Simulation summary

MoCo (Pm-3m) (on the lattice of TiCo) was studied in PBEsol+DMFT, where its maximum PM-phase persistent d-shell moment equals 0.972 μB, its largest instantaneous d-electron local moment equals 1.825 μB and its quasiparticle mass renormalisation equals 2.280.
orthorhombic NiPt (Amm2, #38) was studied in PBEsol+DMFT, where its maximum PM-phase persistent d-shell moment equals 0.463 μB, its largest instantaneous d-electron local moment equals 1.066 μB and its quasiparticle mass renormalisation equals 1.812.